Computed values

Calculations on intermetallic FePt₂Ga in P4/mmm, tetragonal with r2SCAN yield a net magnetization of 0.85 μB per atom.

Calculations on Zr2V2C3N in R-3m with optB88-vdW yield a calculated E_gap of 0.00 eV.

Calculations on PdPbF6 in R-3m with r2SCANh yield a calculated E_gap of 2.77 eV.

With LDA, we obtain for Pt₂Ru₂GeSi₃ in Pm, monoclinic a density of states N(E) averaged over approximately EF ± 0.2 eV of 0.127 states/eV per atom.